We ran HSE06 on Fe on Ga's site with added H near the interface of Al2O3 on GaN(0001) (Al2O3/GaN interface 1, gallium-polar (0001) orientation of the GaN, 3.4 Å into the GaN) (remark: one site in one model; this method missed its lab check) and found that its isotropic 57Fe hyperfine splitting constant of the atom bearing the most spin density, in the 0 charge state is -24.4 MHz.